HSE06 on r²SCAN geometries gives a Ga atom (bonded to 4 O; 3.44 Å from the defect) at interstitial H (charge +1; as a hydroxyl; nearest metals Zn at 2.4 Å, Zn at 2.4 Å, Ga at 2.7 Å, In at 2.9 Å and Zn at 3.4 Å) in a-InGaZnO4 (low density, 4.75 g/cc) (remark: such values missed their lab check; a learned potential made the glass; the sign means little, as η is near 1) a quadrupole coupling C_Q of ⁷¹Ga of -10.9 MHz.